DFT results

- half-Heusler titanium cobalt antimonide, (001) biaxial strain, ε∥ = +2.4%, ε⊥ = 0: HSE06 computed band-gap energy 1.33 eV
- In2PAs (P3m1): HSE06@PBE computed band-gap energy 0.75 eV
- ScInN2 (R3m, #160), ε_[11-20] = +2.25%, uniaxial: PBEsol longitudinal sound speed in the polycrystalline material 6.144 km/s, transverse sound velocity vt of the polycrystalline aggregate 2.950 km/s, Debye temperature from elastic wave velocities 401.9 K
- LuCo3B2 (P6/mmm): PBEsol single-crystal elastic constant C33 349.5 GPa, single-crystal elastic constant C44 151.7 GPa, maximum zone-centre phonon frequency ω_max of the modelled cell 680.3 cm^-1, VRH Poisson's ratio 0.255, longitudinal sound speed in the polycrystalline material 6.456 km/s, transverse sound velocity vt of the polycrystalline aggregate 3.703 km/s
- 4H-Ag (P63/mmc), started as P63/mmc: PBEsol (remark: doubtful) average band velocity magnitude at EF 13.50 10⁵ m/s, total energy with respect to the face-centered cubic phase 0.32 meV atom⁻¹
- rock-salt yttrium monoselenide, +2% (001) biaxial strain: PBEsol (remark: doubtful) intrinsic resistivity at 300 K 41.1 μΩ·cm
- MoTaW2 (P4mm, #99): SevenNet-0 (machine-learned potential) heat of formation -0.15 eV/atom
- akimotoite (magnesium metasilicate) (R-3, #148): LDA computed band-gap energy 6.42 eV; vs expt.: MgSiO3 (enstatite, Pbca): band gap = 8.8 eV (300 K, normal-incidence specular reflectance)
- zinc-blende InP (F-43m), +1.5% biaxial strain in the (001) plane, other dimensions held: PBEsol computed band-gap energy 0.36 eV; vs expt.: unstrained InP (zinc-blende, F-43m): band gap = 1.29 eV
- ZrPt2Si2 (I4/mmm, #139): PBEsol heat of formation -0.89 eV/atom
- rock-salt zirconium carbide (Fm-3m, #225), applied [110]–[001] shear of +1.12%: r2SCAN computed band-gap energy 0.00 eV
- 6H-silicon carbide, uniaxial ε_[0001] = +3%, ε⊥ = 0: PBEsol computed band-gap energy 1.80 eV; vs expt.: unstrained SiC (6H, P63mc): band gap = 3.0 eV (300 K)